Task: estimate the r2SCAN+rVV10//rev-vdW-DF2 result for H2O* dissociation to OH* and H* on the Ru(10-15) surface with 1.8 preadsorbed EtCp ligands per nm² (1.69 nm² cell) (remark: the same calculation in rev-vdW-DF2 missed its lab check on clean surfaces' barriers; the clean surface's cell may differ in width).
Answer: energy of the transition state less that on the clean surface, both relative to the gas 0.26 eV

Q: What does rev-vdW-DF2 give for the reaction AlH(CH3)2* → AlH(CH3)* + CH3* on Al/Ni-terminated NiAl(110) precovered with 2.4 dmap per nm² (1.64 nm² cell, dmap: 1-dimethylamino-2-propoxide) (remark: this method missed its lab check on clean surfaces' barriers; the layer has a lower arrangement that the search missed; it binds differently on the clean surface; the clean surface's cell may differ in width)?
A: The energy of the transition state less that on the clean surface, both relative to the gas is 0.49 eV.

Q: What does r2SCAN+rVV10//rev-vdW-DF2 give for H2(ad) → 2 H(ad) on the MeCp-precovered Ir(211) surface, 2.2 MeCp per nm² (1.82 nm² cell) (remark: the same calculation in rev-vdW-DF2 missed its lab check on clean surfaces' barriers; the barrier may be too high, as the path starts above the reactants' lowest state; the saddle is mainly another motion than the bond's breaking; the clean surface's value is doubtful; the clean surface's cell may differ in width)?
A: The energy of the transition state less that on the clean surface, both relative to the gas is 0.34 eV.

Task: estimate the optB88-vdW//rev-vdW-DF2 result for Si3H8* ⟶ SiH3SiH2SiH2* + H* on a 15.8 nm⁻² Si-precovered, Si-terminated PtSi(011) surface (b < a < c) (1.58 nm² cell) (remark: the same calculation in rev-vdW-DF2 missed its lab check on clean surfaces' barriers; the search may have missed a lower arrangement of the layer; the clean surface was searched harder than the layer).
Answer: energy of the transition state less that on the clean surface, both relative to the gas 0.34 eV

Q: What does RPBE//rev-vdW-DF2 give for the reaction Rh(acac)(cod)* → Rh(acac)* + cod* on Rh(111) precovered with 7.6 O per nm² (1.57 nm² cell, acac: acetylacetonate, cod: 1,5-cyclooctadiene) (remark: the layer has a lower arrangement that the search missed; the layer rearranges into a higher form than its reference, and a lower one may exist; the search may have missed a lower arrangement of the layer; the clean surface's value is doubtful; only an estimate, as no saddle converged)?
A: The energy of the transition state less that on the clean surface, both relative to the gas is -0.30 eV.

Q: What does r2SCAN+rVV10//rev-vdW-DF2 give for the reaction SiH3N(CH3)2* → N(CH3)2* + SiH3* on Si-terminated Mo3Si(110) precovered with 7.4 Br per nm² (1.35 nm² cell) (remark: the same calculation in rev-vdW-DF2 missed its lab check on clean surfaces' barriers; it binds differently on the clean surface)?
A: The energy of the transition state less that on the clean surface, both relative to the gas is 3.65 eV.

Task: estimate the r2SCAN+rVV10//rev-vdW-DF2 result for the reaction Mo(CH2CHCH2)Cp(CO)2* → MoCp(CO)2* + CH2CHCH2* on Mo(110) precovered with 9.1 CO per nm² (1.75 nm² cell) (remark: the same calculation in rev-vdW-DF2 missed its lab check on clean surfaces' barriers; the barrier may be far too high, as the path may not begin at the reactant's lowest pose; the clean surface's value is doubtful).
Answer: energy of the transition state less that on the clean surface, both relative to the gas 3.29 eV

Task: estimate the RPBE//rev-vdW-DF2 result for the elementary step RuH2(PF3)4* → RuH2(PF3)3* + PF3* over the Al termination of RuAl(100) covered by an additional 14.9 Al atoms per nm² (1.61 nm² cell) (remark: the layer is metastable; the clean surface's value is doubtful).
Answer: energy of the transition state less that on the clean surface, both relative to the gas 0.43 eV

Q: What does rev-vdW-DF2 give for the SiHCl3* → SiCl3* + H* step on Ni/Si-terminated NiSi(111) carrying 1.3 preadsorbed N,N'-diisopropylacetamidinate (iPr-amd) ligands per nm² (1.54 nm² cell, iPr-amd: N,N'-diisopropylacetamidinate) (remark: this method missed its lab check on clean surfaces' barriers; the layer rearranges into a higher form than its reference, and a lower one may exist; the clean surface's cell may differ in width)?
A: The energy of the transition state less that on the clean surface, both relative to the gas is 0.16 eV.

Task: estimate the r2SCAN+rVV10//rev-vdW-DF2 result for the reaction Co(Me-amd)2* + H* → Co(Me-amd)* + HMe-amd* on Si-terminated CoSi2(111) precovered with 8.1 H per nm² (1.49 nm² cell, HMe-amd: N,N'-dimethylacetamidine, Me-amd: N,N'-dimethylacetamidinate) (remark: the same calculation in rev-vdW-DF2 missed its lab check on clean surfaces' barriers; the layer has a lower arrangement that the search missed; the clean surface's cell may differ in width).
Answer: energy of the transition state less that on the clean surface, both relative to the gas 0.36 eV

Task: estimate the RPBE//rev-vdW-DF2 result for SiH3CH3* ⟶ CH3* + SiH3* on Co/Si-terminated CoSi(100) with a PF3 areal density of 4.3 per nm² (1.17 nm² cell) (remark: the clean surface's value is doubtful).
Answer: energy of the transition state less that on the clean surface, both relative to the gas 1.18 eV

Task: estimate the optB88-vdW//rev-vdW-DF2 result for the reaction AlH(CH3)2* → AlH(CH3)* + CH3* on Al/Sc-terminated Al3Sc(111) precovered with 5.2 I per nm² (1.16 nm² cell) (remark: the same calculation in rev-vdW-DF2 missed its lab check on clean surfaces' barriers; only an estimate, as no saddle converged; it binds differently on the clean surface).
Answer: energy of the transition state less that on the clean surface, both relative to the gas 0.84 eV